crystal & symmetry & functional & E − E(I4/m ordering) [meV/atom] & hole effective mass (harmonic mean over directions) [m_0] \\
\hline
tetragonal strontium scandium niobium oxide (Sr$_{2}$ScNbO$_{6}$) & P4/mbm & DFT (PBEsol) & 56.42 & 0.959 \\